{"compound": "NbSBr2", "space_group": "C2, monoclinic", "method": "r2SCAN+D4", "calculated minimum direct band gap [eV]": 1.12}
{"compound": "Rb6OTe2", "space_group": "P-31m", "method": "HSE06", "calculated minimum direct band gap [eV]": 1.85}
{"compound": "15R-ZnS", "method": "HSE06", "calculated minimum direct band gap [eV]": 3.40, "observed": "ZnS (β, F-43m): band gap = 3.66 eV"}
{"compound": "CrSI", "space_group": "F-43m, cubic", "method": "HSE06", "calculated minimum direct band gap [eV]": 2.04}
{"compound": "claudetite II (As2O3)", "method": "HSE06+D3", "calculated minimum direct band gap [eV]": 4.74, "ρ_calc [g/cm3]": 4.13, "decomposition energy ΔE_d (compound minus competing phases) [meV/atom]": -108, "observed": "band gap = 4.0 eV (monoclinic), density = 4.02 g/cm³ (monoclinic (claudetite II))"}
{"compound": "CdSbBr2", "space_group": "P-3m1, trigonal", "method": "HSE06", "calculated minimum direct band gap [eV]": 1.14}
{"compound": "Li2SiF6", "space_group": "P321, trigonal", "method": "r²SCAN", "calculated minimum direct band gap [eV]": 9.59}
{"compound": "Ca4Al6O13", "space_group": "I-43m, cubic", "method": "r²SCAN", "calculated minimum direct band gap [eV]": 4.53}
{"compound": "RaHfS3", "space_group": "Pnma, orthorhombic", "method": "HSE06", "calculated minimum direct band gap [eV]": 1.81}
{"compound": "SrCaSi", "space_group": "Pnma", "method": "HSE06", "calculated minimum direct band gap [eV]": 0.84}
{"compound": "Zn(OH)Cl", "space_group": "Pmn2_1, orthorhombic", "method": "r²SCAN", "calculated minimum direct band gap [eV]": 3.27}
{"compound": "double perovskite Ba2CaTeO6", "method": "r²SCAN", "calculated minimum direct band gap [eV]": 4.17}
{"compound": "KAgI2", "space_group": "C2/c, monoclinic", "method": "HSE06", "calculated minimum direct band gap [eV]": 3.47, "calculated E_g^SOC [eV]": 3.24}
{"compound": "Ba2ZrSe4", "space_group": "I4/mmm", "method": "HSE06", "calculated minimum direct band gap [eV]": 1.09}
{"compound": "SrHgOSe", "space_group": "R3m, rhombohedral", "method": "LDA", "calculated minimum direct band gap [eV]": 0.78}
{"compound": "Zn2SeCl2", "space_group": "P-4m2", "method": "r2SCAN+rVV10", "calculated minimum direct band gap [eV]": 2.66}
{"compound": "BiO(HCO2)", "space_group": "Cmme", "method": "HSE06", "calculated minimum direct band gap [eV]": 3.70}
{"compound": "MgThS3", "space_group": "Cmcm, orthorhombic", "method": "HSE06", "calculated minimum direct band gap [eV]": 2.30, "ρ_calc [g/cm3]": 5.52}
{"compound": "Zn3PoBr4", "space_group": "Cm, monoclinic", "method": "HSE06", "calculated minimum direct band gap [eV]": 1.72}
{"compound": "TlGaSe2", "space_group": "I4/mcm", "method": "HSE06", "calculated minimum direct band gap [eV]": 0.93}
{"compound": "Cs3Ag3As2", "space_group": "R-3m, rhombohedral", "method": "HSE06", "calculated minimum direct band gap [eV]": 2.11}
{"compound": "AgVO3", "space_group": "R3c, rhombohedral", "method": "HSE06", "calculated minimum direct band gap [eV]": 2.84}
{"compound": "NaAgNb2O6", "space_group": "Pmc2_1, orthorhombic", "method": "HSE06", "calculated minimum direct band gap [eV]": 3.47}
{"compound": "YB3O6", "space_group": "Ibam", "method": "HSE06", "calculated minimum direct band gap [eV]": 7.20}